{"formula": "hexagonal LaNbSi₃", "sg": "P6₃/mmc, no. 194", "case": "point defect Sr(La), 1 in 6", "xc": "r²SCAN", "substitution energy E_sub [eV]": 1.22}